[optPBE-vdW] Sc4RuAg [P4/mmm], neutral Ag-on-Sc antisite (next to 4 Ag and 9 Sc), 24-atom cell, from the pure elements (remark: doubtful: it includes the strain energy of another functional's geometry): formation energy = -0.21 eV
[PET-OMat-S (machine-learned potential)] Li₂MgI₄ [Cmmm], neutral antisite iodine on the magnesium sublattice (I_{Mg}), 42-site supercell, all Δμ = 0 relative to the elemental phases: formation energy = 4.82 eV
[DFT-PBEsol] silver tetrabromomercurate [I4̄2m], neutral interstitial argon atom (Arᵢ), 35-site supercell, all Δμ = 0 relative to the elemental phases: formation energy = 0.74 eV
[PET-OMat-S (machine-learned potential)] Ta₃V₂C₅ [R3̄m], neutral vacancy on the carbon sublattice (v_{C}) (next to 6 V), 40-site supercell, all Δμ = 0 relative to the elemental phases: formation energy = -0.65 eV
[DFT-PBEsol] Rh₅NiS₈ [I4̄m2], neutral vacancy on the rhodium sublattice (V_{Rh}) (4-fold site), 28-site supercell, all Δμ = 0 relative to the elemental phases: formation energy = 1.53 eV
[hybrid DFT (HSE06)] CsSnSb [C2/m], neutral vacancy on the tin sublattice (V_{Sn}), 36-site supercell, all Δμ = 0 relative to the elemental phases (remark: doubtful: it includes the strain energy of another functional's geometry): formation energy = 0.95 eV
[PBEsol+D3] Ga₅AlNP₅ [Pm], neutral antisite nitrogen on the phosphorus sublattice (N_{P}) (site 2 of 5), 24-site supercell, all Δμ = 0 relative to the elemental phases (remark: doubtful: it includes the strain energy of another functional's geometry): formation energy = 0.00 eV
[rev-vdW-DF2] Ca₆Mg₅Al [C2/m], neutral vacancy on the calcium sublattice (V_{Ca}) (next to 1 Al, 6 Ca and 7 Mg), 24-site supercell, all Δμ = 0 relative to the elemental phases (remark: doubtful: it includes the strain energy of another functional's geometry): formation energy = 1.23 eV
[r²SCAN+D3(BJ)] Sc2GaAl2N5 [R-3m], neutral Sc-on-Al antisite, 40-atom cell, from the pure elements: formation energy = -1.29 eV
[DFT (r2SCAN)] CoPTe [Pmn2₁], neutral antisite cobalt on the phosphorus sublattice (Co_{P}), 24-site supercell, all Δμ = 0 relative to the elemental phases: formation energy = 2.81 eV
[PET-OMat-S (machine-learned potential)] Si2CGe [Cm], neutral Si vacancy (site 3 of 8), 48-atom cell, from the pure elements: formation energy = -1.89 eV
[DFT-PBEsol] LaYPd₂ [P4/mmm], neutral interstitial hydrogen atom (Hᵢ), 32-site supercell, all Δμ = 0 relative to the elemental phases: formation energy = -0.47 eV